gas-phase reaction cyclo[C(CH(CH3)2)CH2CH2C(CH3)CHCH] → cyclo[C(CH3)CH2CH2C(CHCH3)CHCH] + CH3; optB88-vdW//PBE0-D3(BJ); heat of reaction, ΔH, at 298 K 256.8 kJ/mol
Si0.5Ge0.5(100)(2×1) with two H per dimer (one on each atom), etch step (*Ge)(*GeH)(*Si)SiF + HF(g) + H2O(g) → (*Ge)(*GeH)SiF2 + *SiH + H2O(g) (HF breaking the Si-Si back bond, with H2O as the proton's relay), target Si bound before the step to F at 1.61 Å, another Si at 2.36 Å and two Ge neighbours at 2.40 and 2.46 Å, 2.36 Å bond severed, in-plane cell area 1.22 nm²; r²SCAN+rVV10 (remark: this method missed its lab check on barriers; one random arrangement of the alloy); activation energy from the adsorbed state 1.16 eV; transition-state energy relative to the separated reactants 0.23 eV; reverse activation energy relative to the adsorbed products 1.56 eV
zinc blende ZnTe, Ti interstitial defect; DD-RSH-CAM (remark: a lower state may be missing; this method missed its lab check on levels); zero-phonon line energy E_ZPL for capture of an electron by the defect with charge +2 1.52 eV; reorganization energy for electron capture by the q = +2 defect 0.16 eV; average phonon energy ⟨ħω⟩ for electron trapping at a defect of charge +2 22 meV; lower limit on the Huang–Rhys factor for electron capture by a center of charge +2 7.4; classical electron capture barrier ΔEb (initial charge +2) 2.91 eV; PL band maximum ħω_max for radiative capture of a CBM electron in charge state +2 1.36 eV
bare Ru(0001), bis(ethylcyclopentadienyl)ruthenium adsorbed on a full inhibitor layer of trichloro(propyl)silane (bound by Si(nPr)Cl3 → SiC3H7Cl* + 2 Cl*; 1.3 per nm²), less one molecule per cell,, 1.57 nm² cell, gas at 10 Pa; transition-state theory on rev-vdW-DF2//r²SCAN+rVV10 (remark: not checked against measurements; with estimated vibrations); log10 of the fractional coverage of physisorbed or chemisorbed intact molecules in equilibrium with the gas at 250 °C, not counting reactions 0.0
gas-phase reaction Zr(OMe)4(OMe2) → Zr(OMe)4 + Me2O; ωB97M(2)//PBE0-D3(BJ) (remark: not checked against measurements); bond-breaking enthalpy at 298 K 45.0 kJ/mol
monoclinic (P21/c) ZrO2 with Ge on 3.12% of the cation sites, stress-free, one quasi-random Zr31GeO64 cell; r²SCAN+rVV10 (remark: not checked against measurements); shortest axis of the pseudocubic unit cell 5.126 Å; intermediate pseudocubic lattice constant 5.199 Å; longest pseudocubic lattice constant 5.317 Å
polar Pca2₁ phase of HfO2 with 6.25 cat.% Gd and compensating vacancies on 1.56% of O sites, (001)-oriented film at +2% biaxial strain, single Hf30Gd2O63 special quasirandom structure; r²SCAN+rVV10; Q_Bader(Gd), mean 2.20 e; Q_Bader(Hf), mean 2.73 e; Q_Bader(O), mean -1.37 e
gas-phase dissociative ionization e⁻ + toluene → Ph + CH3⁺ + 2 e⁻; r²SCAN-D4//ωB97X-D3(BJ); thermodynamic energy threshold E_thr at 0 K 14.17 eV
amorphous mixed oxide of indium, gallium and zinc in the atomic proportions 1:3:6, Zn atom (neighbours O at 1.97, 2.04 and 2.12 Å; H at 1.58 Å; nearest metal Zn at 2.78 Å; 1.58 Å from the defect) at an O vacancy holding two H (charge 0; as two H on metals; the missing O was bonded to 1 Ga and 3 Zn; nearest metals Ga at 1.9 Å, Zn at 2.0 Å, Zn at 2.0 Å, Zn at 2.3 Å and Ga at 3.4 Å); r²SCAN ΔSCF (remark: not checked against measurements; a learned potential made the glass); Zn 2p BE shift vs. mean Zn BE of the defect-free film 0.87 eV
amorphous mixed oxide of indium, gallium and zinc in the atomic proportions 3:1:2, O atom (neighbours Ga at 1.86 Å (which has 5 O), Zn at 1.94 Å (4 O), Ga at 2.00 Å (5 O), Zn at 2.08 Å (4 O)), undefected host, quenched structure no. 2, broadening width 1 eV, energies corrected to reproduce the experimental peak in ZnO; r²SCAN with a full core hole (remark: such values missed their lab check; a learned potential made the glass); onset energy of the oxygen K-edge NEXAFS spectrum at the 0.25 Mb level 532.91 eV; centre of gravity of the oxygen K-edge X-ray absorption spectrum over 528–548 eV 539.03 eV; energy position of peak 1 of 3 in the O K-edge X-ray absorption near-edge structure 534.9 eV; photon energy of O K-edge absorption peak 2 of 3 539.8 eV; energy of the 3rd of 3 peaks in the O K-edge XAS spectrum 545.6 eV
reaction Si(CH3)(OC(CH3)(CHC(CH3)(O)))* → acac* + SiCH3* on Mo(110), acac: acetylacetonate; r²SCAN+rVV10//rev-vdW-DF2 (remark: not checked against measurements); reaction energy for separately adsorbed reactants and products -0.83 eV
Ag in place of one Rh atom 0.2 Å below the Al/Rh-terminated RhAl(110) surface; BEEF-vdW on rescaled rev-vdW-DF2 geometries (remark: the same calculation in rev-vdW-DF2 missed its lab check on pure metals); reaction energy ΔE for host + Ag(s) → Ag-substituted host + Rh(s) 1.20 eV; segregation energy ΔE_seg referenced to a like site 4.3 Å beneath the surface (negative values favour this site) -1.45 eV
Ta (Im-3m), Co migration by the vacancy mechanism, on Ta's site, paired with a vacancy of Ta; optB86b-vdW on r²SCAN geometries (remark: the same calculation in r2SCAN missed its lab check on differences between solutes); intrinsic diffusion activation energy (equilibrium vacancies) 4.31 eV; activation energy for diffusion with a frozen-in vacancy concentration 1.13 eV
monoclinic ZrO2 (P2_1/c, monoclinic), complex of O-site F and a H interstitial defect, charge 0, at a 3-fold site of O, C1 symmetry, local vibrational mode: the 3rd highest of 3; r2SCAN meta-GGA; KE(defect H)/KE(mode) 0.81; fractional contribution to the kinetic energy of the mode from one oxygen atom located 2.19 Å from the defect hydrogen 0.07; fractional contribution to the kinetic energy of the mode from one oxygen atom located 2.26 Å from the defect hydrogen 0.06
the gas-phase reaction Ru(CH2CHCH2)2(cod) → RuH(CH2CHCH2)(cod) + CH2CCH2, cod: 1,5-cyclooctadiene; RPBE//ωB97M-V (remark: the same calculation in ωB97M-V missed its lab check on main-group barriers; the saddle lies below the separated products; a bond opens before this saddle, over an unknown barrier); activation enthalpy ΔH‡ at 298 K, one step 117.2 kJ/mol
HCN(ads) → CN(ads) + H(ads) on Si-terminated tetragonal WSi2(112); rev-vdW-DF2 (remark: this method missed its lab check); energy of the activated complex relative to the reactant in the gas phase -0.27 eV
gas-phase dissociative electron attachment e⁻ + InH(NMe2) → InH + NMe2⁻; r²SCAN-D4//ωB97X-D3(BJ) (remark: not checked against measurements); thermodynamic energy threshold E_thr at 0 K 0.69 eV
amorphous In-Ga-Zn oxide (In:Ga:Zn = 4:2:3), Ga atom (bonded to 5 O at 1.86 to 2.00 Å), defect-free, quenched sample 4; r2SCAN meta-GGA (remark: such values missed their lab check; a learned potential made the glass); NQCC C_Q for Ga-71 7.4 MHz; quadrupolar asymmetry 0.63
N vacancy near the interface of Si3N4 on the polar faces of Al0.25Ga0.75N, 1.4 Å into the Al0.25Ga0.75N from interface 1, the metal face, (0001), of Al0.25Ga0.75N against Si3N4, total charge +1, reaction: the N vacancy + H2 → 2 H on its cations; HSE06 hybrid DFT (remark: one path at one site in one model; not checked against measurements); activation energy for the reverse reaction, Ea,r 1.87 eV
gaseous tetrakis(diethylamido)titanium (Ti(NEt2)4), C atom (bonded to 2 H, N and C; one of 8 alike), free molecule; PBEsol ΔSCF on r²SCAN+rVV10 geometries; C 1s core-electron binding energy (CEBE) relative to vacuum after calibration to a single measured line 290.65 eV; EB(C 1s) − EB(C 1s of C bonded to 4 H in gas-phase CH4) -0.19 eV
EtSH adsorbed on β-Si3N4(0001) with 6.0 OH and 6.0 NH per nm², adsorbed without dissociation, 0.67/nm²; r²SCAN+rVV10 (remark: not checked against measurements; the surface is metastable, as it has a lower form); Ead (negative values indicate attraction to the surface) -0.54 eV
amorphous mixed oxide of indium, gallium and zinc in the atomic proportions 1:1:2, Zn atom (bonded to 4 O and 1 H; to 4 O without the defect; 1.68 Å from the defect) at interstitial H (charge -1; as H on metal; nearest metals Zn at 1.7 Å, Zn at 1.7 Å, Ga at 2.5 Å, Zn at 3.0 Å and Ga at 3.2 Å); LAK on r²SCAN geometries (remark: such values missed their lab check; a learned potential made the glass; usually not the lowest form at this charge); zinc-67 quadrupolar coupling C_Q 23.7 MHz
rupture of the Si–N linkage of the Si(NH2)2-NH moiety in a ring-shaped silicon nitride model cluster, Si(NH2)2NH(SiH2NH), by HF in water, associative attack at 1 molar etchant, with 3 more water molecules included explicitly; r²SCAN-D4/SMD//B3LYP-D4 (remark: this method missed its lab check); ΔGRC relative to isolated reactants (T = 25 °C) 1.2 kJ/mol; Gibbs energy of activation Δ‡G for TS1 measured from the isolated reactants (formation of the Si-F bond, 25 °C) 7.8 kJ/mol; ΔG of the first intermediate (adduct) vs. separated reactants at 25 °C -51.0 kJ/mol; G_rel of the 2nd TS (H transfer, 25 °C, reference: reactants at infinite separation) -39.5 kJ/mol; G(INT2, adduct) − G(separated reactants) at 25 °C -45.3 kJ/mol; ΔG(TS3, Si–N cleavage + H transfer) vs. separated reactants at 25 °C -43.9 kJ/mol
O at the asymmetric 52.2° grain boundary (3 -4 0)/(2 -11 10) (Σ75) in fcc Cu, lowest arrangement found, 4.17 solute atoms per nm²; RPBE (remark: not checked against measurements; the solute changed the boundary's structure); mean E_seg per solute from the lowest-energy site in bulk Cu, negative if bound -1.13 eV
porous organosilicate glass (SiCOH) with two methyl groups to three Si (modelled as Si27C18O45H54), reaction Si-CH3 + HCl → Si-Cl + CH4 of one molecule with one Si-CH3 bond, at one 1.83 Å bond picked as typical, with the attacked Si bonded to 3 O and 1 C, and the leaving C to 3 H and 1 Si at angles of 110°, 111° and 111° to the bond, at the transition state; r²SCAN+rVV10 (remark: the glass is a bond-switching model); imaginary normal-mode frequency with the remainder of the glass matrix immobilized 300 1/cm; internuclear distance r between the attacked silicon and the leaving carbon 2.14 Å; separation between the Si under attack and the incoming molecule's Cl 2.62 Å; interatomic distance between the reacting molecule's Cl and the migrating H 1.83 Å; separation between the departing carbon and the hydrogen being transferred 1.22 Å
4H-SiC, Si-site Mg, 4H polytype, charge +1, spin 3/2, on the quasi-cubic site of Si, about C3v symmetry, nucleus: Si with 4 C at 1.88 to 1.89 Å, 2.93 Å from the atom with the most spin; PBEsol on HSE06 geometries; Voronoi atomic spin population ρ -0.001 electrons
Ru(CO)4(PH3)⁺ → Ru(CO)3(PH3)⁺ + CO (gas phase); ωB97M-V//ωB97X-D3(BJ) (remark: not checked against measurements; far from the other functionals); energy change on dissociation at 0 K 1.07 eV
amorphous SiO2 with 4.1 OH per nm², trimethoxy(phenyl)silane adsorbed, 1.45 nm² cell, gas at 10 Pa; transition-state theory on rev-vdW-DF2//r²SCAN+rVV10 (remark: not checked against measurements; one patch of a glass that a learned potential made; the slab has a lower form); log10 of the fractional coverage of physisorbed or chemisorbed intact molecules in equilibrium with the gas at 250 °C, not counting reactions -3.6
intrinsic stacking fault on (111) in a random diamond-cubic Ge0.833Sn0.167 alloy, no solute redistribution; r2SCAN meta-GGA; expansion normal to the fault plane 0.034 Å
pair of neutral P and Ag atoms in vacuum, lowest-energy spin-unrestricted solution found; scalar-relativistic r²SCAN; S² expectation value at an internuclear distance of 1.2 Å 2.01; S² expectation value at an internuclear distance of 1.3 Å 2.01; S² expectation value at an internuclear distance of 1.4 Å 2.01; S² expectation value at an internuclear distance of 1.5 Å 2.01; S² expectation value at an internuclear distance of 1.6 Å 2.01; S² expectation value at an internuclear distance of 1.8 Å 2.01
gaseous W(C6H6)2, name: bis(benzene)tungsten; r²SCAN-D4//ωB97X-D3(BJ) (remark: not checked against measurements); vertical ionization energy 5.19 eV; adiabatic ionisation energy 5.25 eV
α-Al2O3(0001)-supported Ta_6 cluster (bare support), most stable configuration found, no reaction with the surface; r²SCAN+rVV10 (remark: this method missed its lab check; the flat form isn't level); −E_form per atom of the adsorbed cluster, relative to isolated adatoms (positive = stable) 2.23 eV; detachment energy of one atom to an isolated adatom 3.04 eV; energy per metal atom referenced to the bulk phase of the metal 2.27 eV; E_bind per atom, free-atom reference (positive = stable) 6.03 eV; E_frag (4 + 2 atoms, fragments adsorbed) 3.96 eV; E_frag (3 + 3 atoms, fragments adsorbed) 3.91 eV